Computed values

Compound	Case	Theory	Remark	Base-10 logarithm of the rate constant for desorption of the intact molecule in s⁻¹ at 150 °C
clean Cu(100) surface	bis(ethylcyclopentadienyl)ruthenium adsorbed on a full inhibitor layer of butanethiol (bound by BuSH → C4H9S* + ½ H2; 5.9 per nm²), less one molecule per cell,, in-plane cell area 1.01 nm²	transition-state theory on rev-vdW-DF2//r2SCAN+rVV10	not checked against measurements; crowded by its periodic images; the reference layer relaxed to a lower form; with estimated vibrations	12.0
amorphous SiO$_2$ with 4.1 OH/nm²	(tert-butylimido)tris(dimethylamido)tantalum adsorbed on a full inhibitor layer of (dimethylamino)trimethylsilane (bound by SiMe3(NMe2) + H* → SiC3H9* + C2H7N; 2.8 per nm²), less one molecule per cell,, in-plane cell area 1.45 nm²	transition-state theory on rev-vdW-DF2//r2SCAN+rVV10	not checked against measurements; one patch of a glass that a learned potential made; the slab has a lower form; with estimated vibrations	12.9
clean W(110) surface	tricarbonyl(cycloheptatriene)molybdenum adsorbed on a full inhibitor layer of butylphosphonic acid (bound by BuPO3H2 → PC4H10O3* + ½ H2; 5.4 per nm²), in-plane cell area 1.48 nm²	transition-state theory on rev-vdW-DF2//r2SCAN+rVV10	not checked against measurements; with estimated vibrations	12.7
bare TiN(100)	bis(ethylcyclopentadienyl)ruthenium adsorbed on a full inhibitor layer of butylsilane (bound by SiH3(nBu) → SiC4H11* + ½ H2; 5.6 per nm²), less one molecule per cell,, 1.78 nm² cell	transition-state theory on rev-vdW-DF2//r2SCAN+rVV10	not checked against measurements; with estimated vibrations	12.9